r²SCAN+rVV10 with HSE06 band edges gives Sr vacancy in SrMg2Sb2 (P-3m1) a transition level above valence band (0/-1) of 0.04 eV, a transition level below conduction band (0/-1) of 1.47 eV, a transition level above valence band (-1/-2) of 0.14 eV and a transition level below conduction band (-1/-2) of 1.36 eV.
HSE06 gives C on Dy's site in Dy2O3 (Ia-3) (site 24d at 0.28 0 0.25) (remark: further charges may be stable; 4f levels left out) a transition level above valence band (+1/-1) of 3.65 eV, a transition level below conduction band (+1/-1) of 1.83 eV, a transition level above valence band (-1/-3) of 5.12 eV and a transition level below conduction band (-1/-3) of 0.37 eV.
r²SCAN with HSE06 band edges gives an As monovacancy (VAs) in chalcopyrite GaAs0.5P0.5 (remark: further charges may be stable) a transition level above valence band (-2/-3) of 1.85 eV and a transition level below conduction band (-2/-3) of 0.20 eV.
HSE06 predicts that Fe on the Ga site (FeGa) in ordered Ga0.5Al0.5Sb (I-42d) has a transition level above valence band (0/-1) of 0.22 eV and a transition level below conduction band (0/-1) of 1.20 eV.
HSE06 predicts that B on Si's site in 10H-SiC (P3m1) (site 1b at 1/3 2/3 0.1) has a transition level above valence band (0/-1) of 0.40 eV and a transition level below conduction band (0/-1) of 2.50 eV. Experiment gives SiC (4H, P63mc) a defect level above the valence band of 330 meV, or 0.33 eV (for B, acceptor). Experiment gives SiC (6H, P63mc) a defect level above the valence band of 723 meV (for B, acceptor, cubic site, photoluminescence).
HSE06 gives an In self-interstitial (In_i) in rh-indium oxide (remark: further charges may be stable) a transition level above valence band (+3/+2) of 2.57 eV, a transition level below conduction band (+3/+2) of 0.17 eV, a transition level above valence band (+2/+1) of 2.66 eV, a transition level below conduction band (+2/+1) of 0.07 eV, a transition level above valence band (+1/0) of 2.72 eV and a transition level below conduction band (+1/0) of 0.02 eV.
r²SCAN with HSE06 band edges gives F on the O site (FO) in SnTaO3 (C2) (site 4c at 0.15 0.63 0.34) (remark: further charges may be stable; Its formation energy is below zero at every Fermi level, so either the crystal takes up this defect in bulk, or a competing phase that would limit it isn't listed) a transition level above valence band (+1/0) of 0.06 eV and a transition level below conduction band (+1/0) of 0.00 eV.
r2SCAN predicts that Sn on In's site next to a vacancy of In in CuAu-I ordered InGaAs2 (P-4m2) (an ordered alloy) (remark: Sn_In–v_In can rearrange into a lower defect) has a transition level above valence band (-1/-2) of 0.32 eV.
r2SCAN predicts that Al on Sn's site next to In on Sn's site in rutile SnO2 (P42/mnm) (remark: the host may rearrange around Al_Sn–In_Sn(+1)) has a transition level above valence band (+1/0) of -0.38 eV.
HSE06 gives Al on the Zn site (AlZn) in CZTS (I-4) a transition level above valence band (+1/0) of 1.29 eV and a transition level below conduction band (+1/0) of 0.02 eV.
r²SCAN with HSE06 band edges gives antisite Se on the Zn sublattice (SeZn) in ordered ZnSe0.75S0.25 (P-43m) (remark: further charges may be stable) a transition level above valence band (+2/+1) of 0.21 eV, a transition level below conduction band (+2/+1) of 2.37 eV, a transition level above valence band (+1/0) of 0.59 eV, a transition level below conduction band (+1/0) of 1.99 eV, a transition level above valence band (0/-2) of 1.94 eV and a transition level below conduction band (0/-2) of 0.64 eV.
HSE06 predicts that Sr on Ag's site in Ag2MgSiTe4 (I-42m) has a transition level above valence band (+1/0) of 1.40 eV and a transition level below conduction band (+1/0) of 0.03 eV.